Simulation summary

According to PBEsol, CaTiO3 (perovskite, 8 f.u.) with 1 Mg-for-Ti and 2 Nb-for-Ti substitutions (lowest-energy configuration found, zero stress, space group P1, pseudocubic axes with a ≤ b ≤ c) (remark: the same calculation in r2SCAN+rVV10 missed its lab check; the cell is polar, so this may be a frozen ferroelectric's response) has a frequency of the soft mode polarized along a of 78 cm^-1, a frequency of the soft mode polarized along b of 63 cm^-1, a polar soft-mode frequency ωSM along c of 63 cm^-1, a fraction of the a-axis ionic permittivity due to the soft mode of 0.22, a proportion of the ionic dielectric response along b arising from the soft phonon of 0.29 and a c-axis soft-mode contribution normalized to the c-axis ionic dielectric constant of 0.28.
At the r2SCAN+rVV10 level, anatase TiO2 co-doped with 1 In and 1 Sb on Ti sites per 16 formula units (lowest in energy of the arrangements tried, cell shape and volume relaxed, space group P1, parent anatase cell axes with a ≤ b) (remark: this method missed its lab check; functionals disagree on whether it's polar; the cell is polar, so this may be a frozen ferroelectric's response) shows a frequency of the soft mode polarized along a of 50 cm^-1, a frequency of the soft mode polarized along b of 243 cm^-1, a polar soft-mode frequency ωSM along c of 314 cm^-1, a fraction of the a-axis ionic permittivity due to the soft mode of 0.28, a proportion of the ionic dielectric response along b arising from the soft phonon of 0.54 and a c-axis soft-mode contribution normalized to the c-axis ionic dielectric constant of 0.18.